Ru growth on Ru(101̄1) by thermal ALD with (2,3-dimethyl-1,3-butadiene)Ru(CO)₃, O₃ and H₂ pulsed in that order, doses: 10 Pa for 2 s then 100 Pa for 10 s then 100 Pa for 10 s, with 5 s purges, dmbd: 2,3-dimethylbutadiene by a mean-field microkinetic model on RPBE//rev-vdW-DF2 (worse than guessing on published processes) (remark: this model missed its lab check; the precursor already loosens a ligand as it lands; the model has no sink for the precursor's carbon, so any that stays limits growth; saturation is unsure, as dense layers rebuild the surface) -> minimum ALD-window substrate temperature (50–400 °C scanned) 75 °C